Simulation summary

bare amorphous HfO2 substrate, reaction Hf(NMe2)4 → Hf(NMe2)3* + NMe2* (Hf(NMe2)4 = tetrakis(dimethylamido)hafnium) at a full inhibitor layer of aniline (bound by aniline → C6H6N* + H*; 1.7 per nm²), less one molecule per cell,, 1.19 nm² cell, gas at 10 Pa | transition-state theory on ωB97M-V//r2SCAN+rVV10 (remark: not checked against measurements; from a constrained structure, not a true saddle; one patch of a glass that a learned potential made; other bonds change too; the constraint may raise the top; the reference layer relaxed to a lower form; with estimated vibrations) | log10 of the reverse rate constant in s⁻¹ at 250 °C -6.1
W (110), bare, reaction [Cl]* + Hf(NMe2)4 → NMe2* + [Cl]Hf(NMe2)3 (Hf(NMe2)4 = tetrakis(dimethylamido)hafnium) at a full inhibitor layer of dichlorodimethylsilane (bound by SiMe2Cl2 → SiC2H6* + 2 Cl*; 2.0 per nm²), 1.48 nm² cell, gas at 10 Pa | transition-state theory on rev-vdW-DF2//r2SCAN+rVV10 (remark: not checked against measurements; from a constrained structure, not a true saddle; with estimated vibrations) | log10(net TOF / s⁻¹) at 150 °C, without competing reactions -9.5 | log10(net TOF / s⁻¹) at 250 °C, without competing reactions -9.0 | log10(net TOF / s⁻¹) at 350 °C, without competing reactions -8.6
amorphous SiO2 with 4.1 OH per nm², reaction O-H* + Ru(EtCp)2 → O-Ru(EtCp)* + EtCpH (Ru(EtCp)2 = bis(ethylcyclopentadienyl)ruthenium) at a full inhibitor layer of (diethylamino)trimethylsilane (bound by SiMe3(NEt2) + H* → SiC3H9* + C4H11N; 2.8 per nm²), less one molecule per cell,, 1.45 nm² cell, gas at 10 Pa | transition-state theory on ωB97M-V//r2SCAN+rVV10 (remark: not checked against measurements; one patch of a glass that a learned potential made; the slab has a lower form; with estimated vibrations) | base-10 logarithm of the product desorption rate constant in s⁻¹ at 250 °C 10.8
Ru (0001), bare, reaction Ni(dmap)2 → Ni(dmap)* + dmap* (Ni(dmap)2 = bis(1-dimethylamino-2-propoxo)nickel), 1.57 nm² cell, gas at 10 Pa | transition-state theory on r2SCAN+rVV10 (remark: this method missed its lab check on sticking probabilities; the adsorbed molecule has a nearly broken bond; the saddle may be that of another motion) | log10(net TOF / s⁻¹) at 150 °C, without competing reactions 4.2 | log10(net TOF / s⁻¹) at 250 °C, without competing reactions 4.1 | log10(net TOF / s⁻¹) at 350 °C, without competing reactions 3.9 | log10(net TOF / s⁻¹) at 450 °C, without competing reactions 3.7
clean TiN(100), MoO2Cl2 adsorbed on a full inhibitor layer of butylsilane (bound by SiH3(nBu) → SiC4H11* + ½ H2; 5.6 per nm²), 1.78 nm² cell | r2SCAN+rVV10 (remark: it binds more strongly between the inhibitors) | minimum Mo(molecule)–H(inhibitor) distance 2.97 Å | z-position of the precursor Mo relative to the top heavy atom of the undisturbed layer 3.1 Å | net Bader charge of the adsorbed molecule -0.12 e
Si(110) at 1 ML H coverage (one H on every top-layer Si), reaction Si-H* + Ge2H6 → Si-GeH3* + GeH4, 1.25 nm² cell, gas at 10 Pa | transition-state theory on optB88-vdW//r2SCAN+rVV10 (remark: r2SCAN+rVV10 missed its lab check on sticking probabilities; a lower path may exist; an upper limit; with estimated vibrations) | log10(net TOF / s⁻¹) at 150 °C, without competing reactions -22.7 | log10(net TOF / s⁻¹) at 250 °C, without competing reactions -18.3 | log10(net TOF / s⁻¹) at 350 °C, without competing reactions -15.2 | log10(net TOF / s⁻¹) at 450 °C, without competing reactions -12.9
Cu (111), bare, reaction [CHO2]* + Ru(tmm)(CO)3 → [CHO2]Ru(tmm)(CO)2* + CO (Ru(tmm)(CO)3 = tricarbonyl(trimethylenemethane)ruthenium) at a full inhibitor layer of HCOOH (bound by HCOOH → CHO2* + ½ H2; 6.7 per nm²), 1.48 nm² cell, gas at 10 Pa | transition-state theory on optB88-vdW//r2SCAN+rVV10 (remark: not checked against measurements; with estimated vibrations) | E_a,des of the gaseous product at 250 °C (Arrhenius) 0.27 eV | base-10 logarithm of the product desorption rate constant in s⁻¹ at 250 °C 11.9
Mo (110), bare, reaction C5H4N* + H2 → pyridine + H* at a full inhibitor layer of pyridine (bound by pyridine → C5H4N* + ½ H2; 4.6 per nm²), 1.54 nm² cell | rev-vdW-DF2//r2SCAN+rVV10 (remark: r2SCAN+rVV10 missed its lab check on layers' densities and losses) | ΔE_rxn (separated reactants → adsorbed products) 0.45 eV | ΔE_rxn (separated reactants → separated products) 0.82 eV | ΔE_des (gaseous product) 0.37 eV